First-principles data

Task: estimate the r2SCAN meta-GGA result for tetragonal Fe$_4$Pt$_5$Ga (No. 123).
Answer: magnetization M 0.0 μB/atom

Q: What does r2SCAN meta-GGA give for triclinic InAl$_2$B$_{28}$ (No. 1)?
A: The bulk elastic modulus is 190 GPa.

Q: What does HSE06 hybrid DFT give for PuMg₄N₅ (I4/m, #87)?
A: The calculated direct gap E$_g$^dir is 2.28 eV.

Q: What does r2SCAN meta-GGA give for monoclinic SrCa$_2$Si$_6$ (No. 12)?
A: The plasma frequency ω$_p$ is 2.94 eV, the r.m.s. Fermi speed is 6.77 ×10⁵ m/s, the interconnect figure of merit ρλ is 40.1 ×10⁻¹⁶ Ω m², the minimum plasma energy ħω_p is 2.36 eV, the maximum plasma frequency is 3.19 eV and the ρλ product along the best axis is 34.2 ×10⁻¹⁶ Ω m².

Task: estimate the r2SCAN meta-GGA result for trigonal Ni$_2$ZnGe$_2$ (No. 164).
Answer: average volume per atom 14 Å³/atom

Q: What does r2SCAN meta-GGA give for SrCuZrS3 (Cmcm)?
A: The number of electrons in occupied 3d states per Cu atom is 9.7, the E$_F$-referenced center of mass of the occupied Cu 3d partial DOS is -4.03 eV, the number of electrons in occupied 4d states per Zr atom is 2.9, the number of electrons in occupied 3p states per S atom is 5.0 and the E$_F$-referenced center of mass of the occupied S 3p partial DOS is -5.04 eV.

Q: What does r²SCAN+rVV10 give for orthorhombic TaPtTe$_5$ (No. 63)?
A: The principal component of the electric field gradient at the tantalum site is -10.8 ×10²¹ V/m², the EFG asymmetry (Ta) is 0.27, the absolute value of eQV_zz/h at the tantalum nucleus is 828 MHz and the frequency of the uppermost Ta NQR line is 176 MHz.

Q: What does HSE06 hybrid DFT give for orthorhombic NaCaNbO$_4$ (No. 63)?
A: The calculated energy gap is 5.7 eV.

Q: What does r²SCAN+rVV10 give for monoclinic TlNpSe$_2$F (No. 11)?
A: The effective mass of holes in the b direction is 1.5 m₀, the hole eff. mass (5° from a) is 9.8 m₀ and the hole effective mass at 5° from the normal to the ab plane is 36 m₀.

Q: What does r²SCAN+U give for NiSbO4 (I41md)?
A: The −Re(ε)/Im(ε) at a wavelength of 633 nm is 0.17, the fraction of incident sunlight absorbed by an opaque specimen is 69 %, the T$_{vis}$ of a 10 nm film is 79 %, the hyperbolic spectral bandwidth Δ(ħω) is 0.00 eV and the average interband contribution to Im(ε) in the 800–2500 nm range is 11.

Q: What does r2SCAN meta-GGA give for hexagonal ScIrSi (No. 189)?
A: The mean Bader atomic volume of scandium is 10.0 Å3, the mean Bader atomic volume of iridium is 21.9 Å3 and the mean Bader atomic volume of silicon is 15.0 Å3.

Task: estimate the r2SCAN meta-GGA result for orthorhombic Ba$_2$Ni$_3$Si$_5$ (No. 72).
Answer: number of electrons in occupied 5p states per Ba atom 6.0, E$_F$-referenced center of mass of the occupied Ba 5p partial DOS -13.81 eV, number of electrons in occupied 3d states per Ni atom 9.0, E$_F$-referenced center of mass of the occupied Ni 3d partial DOS -2.23 eV, number of electrons in occupied 3p states per Si atom 3.2 and E$_F$-referenced center of mass of the occupied Si 3p partial DOS -3.60 eV

Task: estimate the r²SCAN shifted to the HSE06 gap result for trigonal ZnSnTeO$_6$ (No. 150).
Answer: absorption threshold for vertical transitions at α = 1 μm⁻¹ 3.81 eV, calculated absorption onset relative to the band gap 0.39 eV, absorption threshold for vertical transitions at α = 10 μm⁻¹ 4.96 eV, 589 nm absorption coefficient due to k-conserving transitions 0.00 per μm and theoretical maximum power conversion efficiency of a 0.5 μm thick solar cell from direct absorption 0.3 %

Task: estimate the r2SCAN meta-GGA result for tetragonal Hf$_4$CoCu (No. 123).
Answer: principal component of the electric field gradient at the cobalt site -1.78 ×10²¹ V/m², EFG asymmetry (Co) 0.00, absolute value of eQV_zz/h at the cobalt nucleus 18.1 MHz, frequency of the uppermost Co NQR line 3.87 MHz, principal component of the electric field gradient at the copper site -3.82 ×10²¹ V/m² and EFG asymmetry (Cu) 0.00

Q: What does r²SCAN+rVV10 shifted to the HSE06 gap give for orthorhombic Sr$_2$ZnBiSb (No. 36)?
A: The calculated absorption onset relative to the band gap is 0.08 eV, the absorption threshold for vertical transitions at α = 10 μm⁻¹ is 1.95 eV, the 589 nm absorption coefficient due to k-conserving transitions is 14 per μm and the theoretical maximum power conversion efficiency of a 0.5 μm thick solar cell from direct absorption is 21.4 %.

Q: What does r²SCAN+rVV10 give for rhombohedral SrCdSbBr (No. 166)?
A: The shortest Cd–Sb bond length is 2.89 Å and the shortest Sr–Br bond length is 3.06 Å.

Q: What does r2SCAN meta-GGA give for orthorhombic La$_6$MgIn$_5$ (No. 65)?
A: The number of electrons in occupied 5p states per In atom is 2.0 and the E$_F$-referenced center of mass of the occupied In 5p partial DOS is -1.38 eV.

Task: estimate the r²SCAN+rVV10 result for SnS (Fddd).
Answer: mean Bader atomic volume of tin 23.0 Å3 and mean Bader atomic volume of sulfur 26.4 Å3

Q: What does r2SCAN meta-GGA give for orthorhombic Nb$_3$O$_7$F (No. 65)?
A: The formation energy relative to the convex hull is 76 meV/atom, the E$_{coh}$ per atom is 6.53 eV atom⁻¹ and the crystal density is 4.35 g cm⁻³.
In experiments on Nb3O7F (Cmmm), the density is 4.37 g/cm³ (orthorhombic, calculated from X-ray cell).

Task: estimate the r²SCAN shifted to the HSE06 gap result for orthorhombic Na$_2$Ba$_4$Ru$_2$O$_{11}$ (No. 38).
Answer: calculated absorption onset relative to the band gap 0.00 eV, absorption threshold for vertical transitions at α = 10 μm⁻¹ 1.61 eV, 589 nm absorption coefficient due to k-conserving transitions 0.67 per μm and theoretical maximum power conversion efficiency of a 0.5 μm thick solar cell from direct absorption 23.1 %

Q: What does r2SCAN meta-GGA give for orthorhombic Y$_2$Rh$_2$Zn (No. 71)?
A: The average volume per atom is 20 Å³/atom.

Task: estimate the r²SCAN+rVV10 result for tetragonal Ag$_2$AuGeTe$_4$ (No. 121).
Answer: CIELAB lightness L* 56, a* 2, CIELAB b* -8 and chroma in the CIE L*a*b* colour space 8

Task: estimate the r2SCAN meta-GGA result for orthorhombic Sc$_5$MgAu$_6$ (No. 71).
Answer: Sc 3d partial density of states at the Fermi level per eV per Sc atom 0.75 and Au 5d partial density of states at the Fermi level per eV per Au atom 0.084

Q: What does r²SCAN+rVV10 shifted to the HSE06 gap give for orthorhombic CH$_7$ClCuN$_2$O$_6$ (No. 62)?
A: The RI (long-wavelength limit) is 1.59, the electronic part of the relative permittivity (ε$_{el}$) is 2.53, the optical constant n at 589 nm is 1.61, the birefringence in the long-wavelength limit is 0.053, the Δn at 589 nm is 0.056 and the Abbe value is 48.